First-principles data

Formula  Symmetry  Method  Average partial charge on rubidium by Bader partitioning [e]  Average partial charge on aluminum by Bader partitioning [e]  Average partial charge on phosphorus by Bader partitioning [e]  Average partial charge on selenium by Bader partitioning [e]
monoclinic RbAlP2Se7  C2, No. 5  r2SCAN+rVV10  0.85  2.23  0.52  -0.59